Rh5SiTi2 in Pbam, neutral Ti-site vacancy, 32-atom supercell by OFR2 => average DOS within approximately ±0.4 eV of the Fermi level 0.556 states/eV per atom